Task: estimate the r2SCAN+D3(BJ) result for AgTeO3 (C2/m).
Answer: V/N 15.0 A^3/atom

Task: estimate the rev-vdW-DF2 result for a nanosheet of Hf2Sn3S9Se (Cm) (thickness of 2 layers).
Answer: VBM depth below vacuum 6.40 eV

Task: estimate the optB86b-vdW result for bismuth pyrotitanate (110) (C2/m) (16.7 Å thick film).
Answer: VBM depth below vacuum 6.30 eV

Q: What does r²SCAN give for the (11-20) surface of Mg2InN (R-3m) (6.4 Å film)?
A: The avg. NN distance rNN is 2.244 angstrom, the film thickness measured between the outermost atomic centers is 4.572 angstrom and the shortest nearest-neighbor distance is 1.974 angstrom.

Q: What does vdW-DF3-opt1 give for the (010) surface of ZrTe2 (C2/m) (3.9 Å film)?
A: The computed minimum direct energy gap is 0.470 eV.

Q: What does GGA-PBEsol give for Mn2Ge (001) (I4/mmm) (18.4 Å thick film)?
A: The surface energy σ is 1.09 J m⁻².

Q: What does N12 give for MgPbS2 (11-20) (R-3m) (5.8 Å thick film) (remark: doubtful: it includes the strain energy of another functional's geometry)?
A: The surface energy σ is 0.62 J m⁻².

Q: What does r²SCAN give for a substitutional Ni impurity at the C site (Ni(C)) in monoclinic silver carbonate (1 in every 6 substituted) (remark: doubtful)?
A: The substitution energy E_sub is 3.81 eV.

Q: What does GGA-PBEsol give for BaRh4Sn6 (001) (I-42m) (9.6 Å thick film)?
A: The DOS near EF (about ±0.2 eV) is 0.577 states/eV per atom.

Task: estimate the HSE result for BeHg4Te5 (010) (Cm) (4.5 Å thick film).
Answer: computed minimum direct energy gap 2.191 eV

Q: What does AM05 give for a substitutional Ga impurity at the Ge site (Ga(Ge)) (6-fold site) in SrGe2O5 (C2/c) (1 in every 8 substituted)?
A: The net spin magnetic moment per cell is 1 μB and the maximum site-projected spin moment is 0.227 μB.

Task: estimate the r2SCAN0 result for MgZn2WO6 (R3).
Answer: computed largest spacing between adjacent energy levels near the Fermi level 5.202 eV and computed energy gap between occupied and unoccupied states 5.202 eV

Task: estimate the HISS result for Ca6NiAs2 (10-10) (P-62m) (13.6 Å thick film) (remark: doubtful: it includes the strain energy of another functional's geometry).
Answer: surface energy σ 0.39 J m⁻²

Q: What does SCAN+rVV10 give for Fe5Si3 (P6_3/mcm)?
A: The DOS near EF (about ±0.4 eV) is 0.692 states/eV per atom, the spin polarization ratio near the Fermi energy is -60.92 % and the maximum site-projected spin moment is 2.290 μB.
Measurements on it find an ordered moment of 1.05 μB (D8_8 (Mn5Si3 type), for Fe, 0 K, 4d site).

Q: What does PET-OMAD-S (machine-learned potential) give for neutral Zn on the Ru site (Zn(Ru)) in Zr3RuZn2 (P-3m1) (36-atom host supercell, chemical potentials taken from the elemental phases)?
A: The ΔEf is 0.36 eV.

Q: What does DFT-LDA give for a nanosheet of GeSeTe (Pmm2) (thickness of 5 layers)?
A: The DOS near EF (about ±0.2 eV) is 0.312 states/eV per atom.